DFT results

Task: estimate the r²SCAN+rVV10 result for GaSn2Bi [R3m].
Answer: mass density 6.42 g cm⁻³, formation energy ΔE_cp relative to the most competing phases 20 meV per atom, atomization energy per atom 3.08 eV atom⁻¹ and total DOS at the Fermi energy 0.06 per eV per atom

Task: estimate the r²SCAN+rVV10 result for LiMgIn [P63/mmc].
Answer: mass density 3.78 g cm⁻³, formation energy ΔE_cp relative to the most competing phases 67 meV per atom, atomization energy per atom 2.22 eV atom⁻¹ and total DOS at the Fermi energy 0.28 per eV per atom

Task: estimate the r²SCAN+rVV10 result for La3GeN [Pm-3m].
Answer: mass density 6.65 g cm⁻³, formation energy ΔE_cp relative to the most competing phases 38 meV per atom, atomization energy per atom 5.37 eV atom⁻¹ and total DOS at the Fermi energy 0.60 per eV per atom

Q: What does r²SCAN+rVV10 give for ThZnGe2 [I4/mmm]?
A: The mass density is 8.82 g cm⁻³, the formation energy ΔE_cp relative to the most competing phases is -41 meV per atom, the atomization energy per atom is 4.61 eV atom⁻¹ and the total DOS at the Fermi energy is 0.13 per eV per atom.

Task: estimate the DFT (r2SCAN) result for InGaTe [P3m1].
Answer: mass density 6.28 g cm⁻³, formation energy ΔE_cp relative to the most competing phases 134 meV per atom, atomization energy per atom 2.69 eV atom⁻¹ and total DOS at the Fermi energy 0.29 per eV per atom

Task: estimate the DFT (r2SCAN) result for MgHgSe2 [I-42d].
Answer: mass density 5.71 g cm⁻³, formation energy ΔE_cp relative to the most competing phases 17 meV per atom and atomization energy per atom 2.66 eV atom⁻¹

Task: estimate the DFT (r2SCAN) result for PbTaS2 [P-6m2].
Answer: mass density 9.00 g cm⁻³, formation energy ΔE_cp relative to the most competing phases 69 meV per atom, atomization energy per atom 5.08 eV atom⁻¹ and total DOS at the Fermi energy 0.27 per eV per atom

Task: estimate the r²SCAN+D4 result for Bi2O2BrCl [P4/nmm].
Answer: mass density 7.84 g cm⁻³ and formation energy ΔE_cp relative to the most competing phases 0 meV per atom

Task: estimate the DFT (r2SCAN) result for Zr2Mo2C3 [C2/m].
Answer: mass density 7.40 g cm⁻³, formation energy ΔE_cp relative to the most competing phases 6 meV per atom, atomization energy per atom 7.12 eV atom⁻¹ and total DOS at the Fermi energy 0.43 per eV per atom

Q: What does DFT (r2SCAN) give for TiW2O8 [C2/c]?
A: The mass density is 6.94 g cm⁻³, the formation energy ΔE_cp relative to the most competing phases is 111 meV per atom and the atomization energy per atom is 6.42 eV atom⁻¹.

Task: estimate the DFT (r2SCAN) result for Sc4RhZn [F-43m].
Answer: mass density 4.79 g cm⁻³, formation energy ΔE_cp relative to the most competing phases 13 meV per atom, atomization energy per atom 4.33 eV atom⁻¹ and total DOS at the Fermi energy 0.94 per eV per atom

Task: estimate the DFT (r2SCAN) result for LiY4Al3 [Im-3m].
Answer: mass density 3.86 g cm⁻³, formation energy ΔE_cp relative to the most competing phases -3 meV per atom, atomization energy per atom 3.98 eV atom⁻¹ and total DOS at the Fermi energy 0.60 per eV per atom